DFT results

tetragonal Ag4 Ca5 Ge1 (P4/mmm) was studied in r2SCAN meta-GGA, where its elastic constant (C11) equals 61.9 GPa, its elastic constant (C12) equals 33.5 GPa, its elastic constant (C13) equals 31.2 GPa, its elastic constant (C33) equals 62.4 GPa, its elastic constant (C44) equals 24.7 GPa and its elastic constant (C66) equals 22.5 GPa.
monoclinic O2 Ti1 (C2/m) was studied in r2SCAN meta-GGA, where its elastic constant (C46) equals -0.3 GPa.
Within r²SCAN+rVV10, orthorhombic Ag1 Fr1 Pu1 S3 (Cmcm) is found to have a volume of 28 Å³/atom.
Within r2SCAN meta-GGA, Sr2LaPtO6 (Fm-3m) is found to have a sizes of spin moments (with spin-orbit coupling, Pt) of 0.08 μB and a net spin moment (with spin-orbit coupling) of 0.21 μB per formula unit.